Simulation summary

Crystal, Symmetry, System, Theory, Remark, Result
Hf₂N₂S, "P3̄m1, trigonal", point defect V_N, r2SCAN with HSE06 band edges, further charges may be stable, N_unpaired (q = +3) 0.00; N_unpaired (q = +2) 1; N_unpaired (q = +1) 0.00
wurtzite BeTe, "P6₃mc, hexagonal", point defect Beᵢ, r2SCAN with HSE06 band edges, -, N_unpaired (q = +2) 0.00; N_unpaired (q = +1) 1; N_unpaired (q = 0) 0.00; N_unpaired (q = -1) 1; N_unpaired (q = -2) 0.00; N_unpaired (q = -3) 1
barium sulfide (BaS₂), "C2/c, monoclinic", point defect Hᵢ, r2SCAN+rVV10 with HSE06 band edges, -, N_unpaired (q = +1) 0.00; N_unpaired (q = 0) 1; N_unpaired (q = -1) 0.00
magnesium indium selenide (Mg₂In₂Se₅), "P3̄m1, trigonal", point defect Mg_In, r2SCAN+rVV10 with HSE06 band edges, -, N_unpaired (q = +1) 0.00; N_unpaired (q = 0) 1; N_unpaired (q = -1) 0.00
tetragonal zircon BiVO4, I41/amd, interstitial V, r2SCAN with HSE06 band edges, further charges may be stable, N_unpaired (q = +5) 0.00; N_unpaired (q = +4) 1; N_unpaired (q = +3) 2; N_unpaired (q = +2) 3; N_unpaired (q = +1) 2
Pr₂O₂Te, "I4/mmm, tetragonal", point defect V_O, r2SCAN with HSE06 band edges, further charges may be stable, N_unpaired (q = +2) 0.00; N_unpaired (q = +1) 1; N_unpaired (q = 0) 0.00
Mg3TeO6, R-3, Al on Mg's site, r2SCAN with HSE06 band edges, further charges may be stable, N_unpaired (q = +1) 0.00; N_unpaired (q = 0) 1
Ag2Ga2Se3S, C2, S vacancy, r2SCAN with HSE06 band edges, -, N_unpaired (q = +2) 0.00; N_unpaired (q = 0) 0.00; N_unpaired (q = -1) 1
Mg₂CdSeS₂, "Cmc2₁, orthorhombic", point defect V_Mg, r2SCAN+rVV10 with HSE06 band edges, further charges may be stable, N_unpaired (q = +4) 0.00; N_unpaired (q = +2) 0.00; N_unpaired (q = -1) 1; N_unpaired (q = -2) 0.00
pre-perovskite PbTiO3, I4/m, Bi on Pb's site, r2SCAN with HSE06 band edges, further charges may be stable, N_unpaired (q = +1) 0.00; N_unpaired (q = 0) 1
Cd2Si2AsP3, C2, As vacancy, r2SCAN with HSE06 band edges, -, N_unpaired (q = +3) 0.00; N_unpaired (q = +2) 1; N_unpaired (q = +1) 0.00; N_unpaired (q = 0) 1; N_unpaired (q = -1) 0.00
3R-MoTe₂, "R3m, rhombohedral", "point defect N_Te, Wyckoff position 3a (0, 0, 0.25)", r2SCAN+rVV10 with HSE06 band edges, -, N_unpaired (q = 0) 1; N_unpaired (q = -1) 0.00
potassium sodium sulfide (KNaS), "Pnma, orthorhombic", point defect V_K, r2SCAN with HSE06 band edges, further charges may be stable, N_unpaired (q = 0) 1; N_unpaired (q = -1) 0.00
ordered Cd₀.₅Zn₀.₅Te, "Cm, monoclinic", "point defect Te_Cd, Wyckoff position 2a (0, 0, 0)", r2SCAN+rVV10 with HSE06 band edges, further charges may be stable, N_unpaired (q = +2) 0.00; N_unpaired (q = +1) 1; N_unpaired (q = 0) 0.00; N_unpaired (q = -2) 0.00
Be₂Ge₂As₃P, "C2, monoclinic", point defect V_Ge, r2SCAN with HSE06 band edges, further charges may be stable, N_unpaired (q = +1) 1; N_unpaired (q = 0) 0.00
ZrO2, Pca21, K on Zr's site, r2SCAN with HSE06 band edges, -, N_unpaired (q = +3) 0.00; N_unpaired (q = +1) 0.00; N_unpaired (q = 0) 1; N_unpaired (q = -1) 0.00; N_unpaired (q = -2) 1; N_unpaired (q = -3) 0.00
Mg2SnSiAs4, I-4, Sb on Sn's site, r2SCAN+rVV10 with HSE06 band edges, -, N_unpaired (q = +1) 0.00; N_unpaired (q = 0) 1; N_unpaired (q = -1) 0.00
copper tin tungsten selenide (Cu₆SnWSe₈), "F4̄3m, cubic", point defect Sb_Sn, r2SCAN with HSE06 band edges, further charges may be stable, N_unpaired (q = 0) 1
tetragonal perovskite SrSnO₃, -, point defect Li_Sr, r2SCAN with HSE06 band edges, -, N_unpaired (q = +1) 0.00; N_unpaired (q = 0) 1; N_unpaired (q = -1) 0.00
KLaTe2, R-3m, Sb on Te's site, r2SCAN+rVV10 with HSE06 band edges, -, N_unpaired (q = +3) 0.00; N_unpaired (q = 0) 1; N_unpaired (q = -1) 0.00
defect chalcopyrite ZnAl₂Se₄, -, point defect Seᵢ, r2SCAN with HSE06 band edges, -, N_unpaired (q = +2) 0.00; N_unpaired (q = +1) 1; N_unpaired (q = 0) 0.00; N_unpaired (q = -2) 0.00
chalcopyrite BeSiN₂, "I4̄2d, tetragonal", point defect V_N, r2SCAN with HSE06 band edges, -, N_unpaired (q = +3) 0.00; N_unpaired (q = +2) 1; N_unpaired (q = +1) 0.00; N_unpaired (q = 0) 1
KNbS2, P63/mmc, Cl on S's site, r2SCAN with HSE06 band edges, -, N_unpaired (q = +1) 0.00; N_unpaired (q = 0) 1
CaCN₂, "R3̄m, rhombohedral", point defect O_N, r2SCAN with HSE06 band edges, further charges may be stable, N_unpaired (q = +1) 0.00; N_unpaired (q = 0) 1; N_unpaired (q = -1) 0.00
α-AgGaO₂, -, point defect C_O, r2SCAN with HSE06 band edges, further charges may be stable, N_unpaired (q = +4) 0.00; N_unpaired (q = +3) 1; N_unpaired (q = +1) 3; N_unpaired (q = 0) 2; N_unpaired (q = -1) 1
LaSb₃O₉, "Cmcm, orthorhombic", "point defect Ni_Sb, 8f site at (0, 0.38, 0.59)", r2SCAN with HSE06 band edges, further charges may be stable, N_unpaired (q = +1) 2; N_unpaired (q = 0) 1; N_unpaired (q = -1) 0.00; N_unpaired (q = -2) 1; N_unpaired (q = -3) 2
SrAl2Se4, Cccm, "N on Se's site, site 8l at 0.24 0.92 0", r2SCAN+rVV10 with HSE06 band edges, -, N_unpaired (q = +1) 0.00; N_unpaired (q = 0) 1; N_unpaired (q = -1) 0.00
SrAl2GeO6, C2/c, Sb on Ge's site, r2SCAN with HSE06 band edges, -, N_unpaired (q = +1) 0.00; N_unpaired (q = 0) 1; N_unpaired (q = -1) 0.00
yttrium copper selenide (YCuSe₂), "C2/m, monoclinic", point defect Seᵢ, r2SCAN with HSE06 band edges, further charges may be stable, N_unpaired (q = 0) 0.00; N_unpaired (q = -1) 1; N_unpaired (q = -2) 0.00
yttrium scandium oxide (YSc₃O₆), "P2₁/m, monoclinic", point defect Scᵢ, r2SCAN with HSE06 band edges, further charges may be stable, N_unpaired (q = +3) 0.00; N_unpaired (q = +2) 1
LiVO₂(TeO₃), "P2₁2₁2₁, orthorhombic", "point defect N_O, Wyckoff position 4a (0.18, 0.68, 0.08)", r2SCAN with HSE06 band edges, -, N_unpaired (q = +3) 2; N_unpaired (q = +2) 1; N_unpaired (q = +1) 0.00; N_unpaired (q = -1) 0.00
HoAsO4, I41/amd, Mo on As's site, r2SCAN with HSE06 band edges, -, N_unpaired (q = +1) 0.00; N_unpaired (q = 0) 1; N_unpaired (q = -1) 0.00; N_unpaired (q = -2) 1; N_unpaired (q = -3) 0.00